crystal & system & method & remark & mean nearest-neighbour distance of bismuth [angstrom] & shortest Bi nearest-neighbor distance [angstrom] & longest Bi nearest-neighbor bond length [angstrom] & Bi displacement from the substitutional site [angstrom] & average first-shell distance around the replaced atom in the undoped lattice [angstrom] \\
\hline
bismuth-doped Si$_3$Ge (P-4m2) containing 1.9×10²⁰ cm⁻³ of substitutional Bi_Si (0.521% of that sublattice) & ordered alloy host, neutral periodic dopants, site surrounded by 2 Si and 2 Ge, undoped r2SCAN lattice kept, Wyckoff site symmetry mm2 & DFT (r2SCAN) & not checked against measurements; another form is close in energy, and other methods may prefer it & 2.651 & 2.632 & 2.671 & 0.01 & 2.379 \\